At the r2SCAN-D4//ωB97X-D3(BJ) level, the reaction RuCl(NH2)(g) → RuCl(g) + NH2(g) (remark: not checked against measurements) shows a BDE at 0 K of 3.19 eV.
According to CCSD(T)//ωB97X-D3(BJ), NiI(NH2) → Ni(NH2) + I (gas phase) (remark: not checked against measurements; spin-contaminated) has a BDE at 0 K of 2.94 eV.
At the B2GP-PLYP-D3(BJ)//ωB97X-D3(BJ) level, the gas-phase dissociation YBr2(NH2) → YBr(NH2) + Br (remark: not checked against measurements) shows a BDE at 0 K of 4.73 eV.
At the PBE0-D3(BJ)//ωB97X-D3(BJ) level, the gas-phase dissociation BMeCl → BCl + CH3 (remark: not checked against measurements) shows a BDE at 0 K of 3.04 eV.
At the CCSD(T)//ωB97X-D3(BJ) level, SiHF → SiH + F (gas phase) (remark: not checked against measurements) shows a BDE at 0 K of 6.16 eV.
At the r2SCAN-D4//ωB97X-D3(BJ) level, TaFCl3 → TaFCl2 + Cl (gas phase) (remark: not checked against measurements; a ground state's spin is unsure) shows a BDE at 0 K of 4.39 eV.
According to PBE0-D3(BJ)//ωB97X-D3(BJ), the gas-phase dissociation Hmmp → (CH3)2COH + CH2OMe (parent molecule: 1-methoxy-2-methyl-2-propanol) (remark: not checked against measurements) has a BDE at 0 K of 3.30 eV.
At the ωB97M-V//ωB97X-D3(BJ) level, the reaction CoBr(CO)2(g) → CoBr(CO)(g) + CO(g) (remark: not checked against measurements) shows a BDE at 0 K of 0.85 eV.
According to ωB97M-V//ωB97X-D3(BJ), the gas-phase dissociation CH2FCHF → C2H3F + F (parent molecule: 1,2-difluoroethyl radical) (remark: not checked against measurements) has a BDE at 0 K of 1.98 eV.
At the CCSD(T)//ωB97X-D3(BJ) level, the gas-phase dissociation SbH3 → SbH2 + H (remark: not checked against measurements) shows a BDE at 0 K of 2.77 eV.
According to B2GP-PLYP-D3(BJ)//ωB97X-D3(BJ), the gas-phase dissociation SnMe2(NMe2) → SnMe(NMe2) + CH3 (remark: not checked against measurements) has a BDE at 0 K of 1.11 eV.
According to PBE0-D3(BJ)//ωB97X-D3(BJ), the reaction Si(SiH3)Cl3(g) → SiCl3(g) + SiH3(g) (remark: not checked against measurements) has a BDE at 0 K of 3.20 eV.
At the B2GP-PLYP-D3(BJ)//ωB97X-D3(BJ) level, the gas-phase dissociation IrMeCl3 → IrMeCl2 + Cl (remark: not checked against measurements) shows a BDE at 0 K of 2.45 eV.
According to B2GP-PLYP-D3(BJ)//ωB97X-D3(BJ), the gas-phase dissociation Ru(Me-amd)2(CO)2 → Ru(Me-amd)(CO)2 + Me-amd (Me-amd: N,N'-dimethylacetamidinato) (remark: not checked against measurements) has a BDE at 0 K of 3.31 eV.
According to B2GP-PLYP-D3(BJ)//ωB97X-D3(BJ), the gas-phase dissociation TiCpMe2 → TiMe2 + Cp (remark: not checked against measurements) has a BDE at 0 K of 4.26 eV.
At the ωB97M-V//ωB97X-D3(BJ) level, the gas-phase dissociation Cu(OH)(dmap) → Cu(OH) + dmap (dmap: 1-dimethylamino-2-propoxo) (remark: not checked against measurements) shows a BDE at 0 K of 3.26 eV.
At the B2GP-PLYP-D3(BJ)//ωB97X-D3(BJ) level, the gas-phase dissociation POCl → PO + Cl (remark: not checked against measurements) shows a BDE at 0 K of 3.66 eV.
At the ωB97M-V//ωB97X-D3(BJ) level, the gas-phase dissociation Mo(iPrCp)H → MoH + iPrCp (remark: not checked against measurements; a ground state's spin is unsure) shows a BDE at 0 K of 3.12 eV.
At the CCSD(T)//ωB97X-D3(BJ) level, the gas-phase dissociation C2H3Cl → CH2CCl + H (parent molecule: chloroethylene) (remark: not checked against measurements) shows a BDE at 0 K of 4.62 eV.
At the r2SCAN-D4//ωB97X-D3(BJ) level, the gas-phase dissociation Rh(EtCp)(CO) → Rh(CO) + EtCp (remark: not checked against measurements; a ground state's spin is unsure) shows a BDE at 0 K of 3.06 eV.
At the B2GP-PLYP-D3(BJ)//ωB97X-D3(BJ) level, the gas-phase dissociation Ga(hfac) → Ga + hfac (hfac: hexafluoroacetylacetonato) (remark: not checked against measurements) shows a BDE at 0 K of 4.83 eV.
At the PBE0-D3(BJ)//ωB97X-D3(BJ) level, the gas-phase dissociation MnMe(CO) → Mn(CO) + CH3 (remark: not checked against measurements; a structure keeps a stray imaginary mode; a ligand is only loosely held, with no true bond) shows a BDE at 0 K of 2.44 eV.
According to ωB97M-V//ωB97X-D3(BJ), the gas-phase dissociation GaMe2(OSiH3) → GaMe2 + SiH3O (remark: not checked against measurements) has a BDE at 0 K of 4.88 eV.
According to r2SCAN-D4//ωB97X-D3(BJ), the gas-phase dissociation Ir(thd) → Ir + thd (thd: 2,2,6,6-tetramethyl-3,5-heptanedionato) (remark: not checked against measurements; includes a large, rough spin-orbit shift) has a BDE at 0 K of 3.52 eV.